Compound & Symmetry & Method & Result \\
\hline
ScAlTe3 & Ama2 & r2SCAN+SOC & valence spin splitting 4 meV; valence spin splitting coefficient α 0.12 eV Å; conduction spin splitting 0.00 meV; conduction spin splitting coefficient α 0.11 eV Å \\
tetragonal CsMgP & P4/nmm, No. 129 & r2SCAN+SOC & valence spin splitting 0.00 meV; valence spin splitting coefficient α 0.00 eV Å; conduction spin splitting 0.00 meV; conduction spin splitting coefficient α 0.00 eV Å \\
BaSr4Au2O8 & I4/mmm & r2SCAN+SOC & valence spin splitting 0.00 meV; valence spin splitting coefficient α 0.00 eV Å; conduction spin splitting 0.00 meV; conduction spin splitting coefficient α 0.00 eV Å \\
trigonal ordered Rb0.5K0.5CdP & P-3m1, No. 164 & r2SCAN+SOC & valence spin splitting 0.00 meV; valence spin splitting coefficient α 0.00 eV Å; conduction spin splitting 0.00 meV; conduction spin splitting coefficient α 0.00 eV Å \\
orthorhombic Rb3LuP2 & Ibam, No. 72 & r2SCAN+SOC & valence spin splitting 0.00 meV; valence spin splitting coefficient α 0.00 eV Å; conduction spin splitting 0.00 meV; conduction spin splitting coefficient α 0.00 eV Å \\
orthorhombic Sr2SnSeS3 & Ama2, No. 40 & r2SCAN+SOC & valence spin splitting 0.00 meV; conduction spin splitting 0.00 meV \\
trigonal InSiTe3 & P-31m, No. 162 & r2SCAN+SOC & valence spin splitting 0.00 meV; valence spin splitting coefficient α 0.00 eV Å; conduction spin splitting 0.00 meV; conduction spin splitting coefficient α 0.00 eV Å \\
C2H12Cl6N6Sn & C2/c & r2SCAN+SOC & valence spin splitting 0.00 meV; valence spin splitting coefficient α 0.00 eV Å; conduction spin splitting 0.00 meV; conduction spin splitting coefficient α 0.00 eV Å \\
monoclinic C2H4CdIN5 & P21/c, No. 14 & r2SCAN+SOC & valence spin splitting 0.00 meV; valence spin splitting coefficient α 0.00 eV Å; conduction spin splitting 0.00 meV; conduction spin splitting coefficient α 0.00 eV Å \\
monoclinic C2H5N5 & P21/c, No. 14 & r2SCAN+SOC & valence spin splitting 0.00 meV; valence spin splitting coefficient α 0.00 eV Å; conduction spin splitting 0.00 meV; conduction spin splitting coefficient α 0.00 eV Å \\
trigonal Tl3BiPa2O9 & P-3m1, No. 164 & r2SCAN+SOC & valence spin splitting 0.00 meV; valence spin splitting coefficient α 0.00 eV Å; conduction spin splitting 0.00 meV; conduction spin splitting coefficient α 0.00 eV Å \\
rhombohedral Mg3Sn(CO3)4 & R32, No. 155 & r2SCAN+SOC & valence spin splitting 1 meV; conduction spin splitting 290 meV \\
Rb3K2AgBr6 & C2/m & r2SCAN+SOC & valence spin splitting 0.00 meV; valence spin splitting coefficient α 0.00 eV Å; conduction spin splitting 0.00 meV; conduction spin splitting coefficient α 0.00 eV Å \\
rhombohedral Ca3BiP & R-3c, No. 167 & r2SCAN+SOC & valence spin splitting 0.00 meV; valence spin splitting coefficient α 0.00 eV Å; conduction spin splitting 0.00 meV; conduction spin splitting coefficient α 0.00 eV Å \\
BaBeBr4 & Pnna & r2SCAN+SOC & valence spin splitting 0.00 meV; valence spin splitting coefficient α 0.00 eV Å; conduction spin splitting 0.00 meV; conduction spin splitting coefficient α 0.00 eV Å \\
tetragonal ordered Ba0.5Sr0.5Nb2O6 & P4/mmm, No. 123 & r2SCAN+SOC & valence spin splitting 0.00 meV; valence spin splitting coefficient α 0.00 eV Å; conduction spin splitting 0.00 meV; conduction spin splitting coefficient α 0.00 eV Å \\
triclinic K2Li2GeO4 & P-1, No. 2 & r2SCAN+SOC & valence spin splitting 0.00 meV; valence spin splitting coefficient α 0.00 eV Å; conduction spin splitting 0.00 meV; conduction spin splitting coefficient α 0.00 eV Å \\
CaCu2SiS4 & I-42m & r2SCAN+SOC & valence spin splitting 5 meV; valence spin splitting coefficient α 0.16 eV Å; conduction spin splitting 0.00 meV \\
orthorhombic AlNS2Cl4 & Pnma, No. 62 & r2SCAN+SOC & valence spin splitting 0.00 meV; valence spin splitting coefficient α 0.00 eV Å; conduction spin splitting 0.00 meV; conduction spin splitting coefficient α 0.00 eV Å \\
orthorhombic Ca2SnS4 & Pbam, No. 55 & r2SCAN+SOC & valence spin splitting 0.00 meV; valence spin splitting coefficient α 0.00 eV Å; conduction spin splitting 0.00 meV; conduction spin splitting coefficient α 0.00 eV Å \\
tetragonal Li3AuO3 & P42/mnm, No. 136 & r2SCAN+SOC & valence spin splitting 0.00 meV; valence spin splitting coefficient α 0.00 eV Å; conduction spin splitting 0.00 meV; conduction spin splitting coefficient α 0.00 eV Å \\
triclinic C14H15ClN2O2S & P-1, No. 2 & r2SCAN+SOC & valence spin splitting 0.00 meV; valence spin splitting coefficient α 0.00 eV Å; conduction spin splitting 0.00 meV; conduction spin splitting coefficient α 0.00 eV Å \\
Na2PtTeO6 & P-31c & r2SCAN+SOC & valence spin splitting 0.00 meV; valence spin splitting coefficient α 0.00 eV Å; conduction spin splitting 0.00 meV; conduction spin splitting coefficient α 0.00 eV Å \\
triclinic RbPoO2(OH) & P-1, No. 2 & r2SCAN+SOC & valence spin splitting 0.00 meV; valence spin splitting coefficient α 0.00 eV Å; conduction spin splitting 0.00 meV; conduction spin splitting coefficient α 0.00 eV Å \\